Simulation summary

With rev-vdW-DF2, we obtain for CH3C(O)2CHC(CH)O adsorbed on the Rh (100) facet a d(C_ads–Rh_surf), shortest of 2.01 Å, a d(O_ads–Rh_surf), shortest of 1.98 Å, a max. C-C bond length (adsorbate) of 1.54 Å and a longest C-O bond length in the adsorbate of 1.47 Å.